Calculated properties

According to transition-state theory on optB88-vdW//r2SCAN+rVV10, the reaction [C6H6N]* + ZrCl4 → Cl* + [C6H6N]ZrCl3 at a full inhibitor layer of aniline (bound by aniline + OH* → C6H6N* + H2O; 4.2 per nm²), less one molecule per cell, on a-HfO2 with a surface OH coverage of 6.7 per nm² (1.19 nm² periodic slab, gas held at 10 Pa) (remark: not checked against measurements; from a constrained structure, not a true saddle; in the adsorbed product the ligand only bridges to the surface; one patch of a glass that a learned potential made; the constraint may raise the top; the products lie above the transition state; with estimated vibrations) has a log10(r_net / s⁻¹) per site at 150 °C, competing reactions neglected of -3.6, a log10(r_net / s⁻¹) per site at 250 °C, competing reactions neglected of 0.5 and a log10(r_net / s⁻¹) per site at 350 °C, competing reactions neglected of 1.9.
According to transition-state theory on rev-vdW-DF2//r2SCAN+rVV10, bis(cyclopentadienyl)ruthenium adsorbed on Ru(0001) with 1 ML of H in fcc hollow sites (1.01 nm² periodic slab, gas held at 10 Pa) (remark: not checked against measurements; another reaction may be faster) has a log10 of the equilibrium fractional coverage by the intact molecule at 250 °C, ignoring reactions of -7.8.
At the r2SCAN+rVV10 level, SiH2I2 adsorbed on a full inhibitor layer of butanethiol (bound by BuSH → C4H9S* + ½ H2; 6.1 per nm²) on bare W(110) surface (in-plane cell area 1.48 nm²) (remark: not checked against measurements) shows an adsorption energy for molecular (undissociated) adsorption, negative if favorable of -0.31 eV.
According to HSE06-D3(BJ)//r2SCAN+rVV10, bis(hexafluoroacetylacetonato)copper adsorbed on a full inhibitor layer of (dimethylamino)trimethylsilane (bound by SiMe3(NMe2) + H* → SiC3H9* + C2H7N; 2.8 per nm²) on amorphous SiO2 with 4.1 OH per nm² (1.45 nm² cell) (remark: not checked against measurements; crowded by its periodic images; one patch of a glass that a learned potential made; the slab has a lower form) has an adsorption energy for molecular (undissociated) adsorption, negative if favorable of -0.75 eV.
According to optB88-vdW//r2SCAN+rVV10, the reaction LaCp3 → La(C5H5)2* + C5H5* (LaCp3 = tris(cyclopentadienyl)lanthanum) at a full inhibitor layer of aniline (bound by aniline → C6H6N* + ½ H2; 4.5 per nm²), less one molecule per cell, on bare TiN(100) (1.78 nm² cell) (remark: not checked against measurements; from a constrained structure, not a true saddle; its electronic state is in doubt; the inhibitors move aside, over an unknown barrier) has an apparent barrier (transition state vs. separated reactants) of 4.22 eV, an activation barrier from the adsorbed state of 5.44 eV and an inhibitor-induced shift in transition-state energy (inhibited minus uninhibited surface, each at its best site) of 5.05 eV.
At the transition-state theory on r2SCAN+rVV10 level, the reaction C8H18O3P* + H2 → OctPO3H2 + H* at a full inhibitor layer of octylphosphonic acid (bound by OctPO3H2 → PC8H18O3* + ½ H2; 5.4 per nm²) on bare Cu(111) surface (1.48 nm² periodic slab, gas held at 10 Pa) (remark: this method missed its lab check on layers' densities and losses; a higher saddle may lie on the way) shows a log10 of the back-reaction rate constant in s⁻¹ at 250 °C of 9.1 and a lg of the reactive collision probability at the surface at 250 °C of -11.4.
According to transition-state theory on r2SCAN+rVV10, the reaction MoF6 → MoF4* + F* + F* at a full inhibitor layer of trimethoxy(propyl)silane (bound by Si(nPr)(OMe)3 → SiC5H13O2* + CH2O* + ½ H2; 2.0 per nm²), less one molecule per cell, on bare Mo(110) surface (1.54 nm² periodic slab, gas held at 10 Pa) (remark: not checked against measurements; an upper limit; with estimated vibrations) has a lg of the reactive collision probability at the surface at 400 °C of 0.0.